DFT results

The band of the Sn-H stretch of SnH3 bonded to Si (the lower in wavenumber of 2 such; one mode per cell) at the reacting site after the step SnH4(g) → SnH3* + H* (at the two atoms of one dimer (bare Si and bare Si)) on clean Si(001)-2×1 (2.4 nm² cell) was studied in r²SCAN+rVV10 (remark: not checked against measurements; this method's intensities are noisy on Si and Ge, and weak ones by twofold or more; the product may have lower forms), where its infrared band strength per cell for out-of-plane polarisation equals 0.1 km/mol.
Within rev-vdW-DF2, the band of the symmetric N-H stretch of weakly hydrogen-bonded NH2 bonded to Si (the higher in wavenumber of 2 such; 3 modes per cell) at the reacting site before the step N-H* + HfCl4 → N-HfCl3* + HCl on α-cristobalite SiO2(101) with a surface NH2 density of 4.9 nm⁻² (1.6 nm² cell) (remark: not checked against measurements; one of several forms of this termination) is found to have an infrared band strength per cell for out-of-plane polarisation of 0.1 km/mol.